## short-circuited Mo(110)/Hf₀.₅Zr₀.₅O₂(001)/Mo(110) capacitor with a polar Pca2_1 film, 8 cation planes thick, ordered alloy, bcc Mo strained to fit the film, single domain, polarization counted from cubic fluorite, with Sn in place of all the outermost cations at its top interface, at the top electrode
PBEsol with a finer k-mesh on r2SCAN+rVV10 geometries results
remark: the same calculation in r2SCAN+rVV10 missed its lab check; an interface reacted; includes any change in the interface's bonding
electron barrier change ΔΦn upon polarization switching (away from the electrode minus toward it): 0.60 eV

## a shorted capacitor of polar (Pca21) Hf0.5Zr0.5O2 (001) between W(110) electrodes, 8 cation planes thick, ordered alloy, bcc W strained to fit the film, abrupt single-domain model, polarization counted from cubic fluorite, with Pt in place of the metal of the electrode's first plane at its top interface, at the top electrode
PBEsol on r2SCAN+rVV10 geometries results
remark: the same calculation in r2SCAN+rVV10 missed its lab check; an electrode reconstructed; includes any change in the interface's bonding
electron barrier change ΔΦn upon polarization switching (away from the electrode minus toward it): -0.82 eV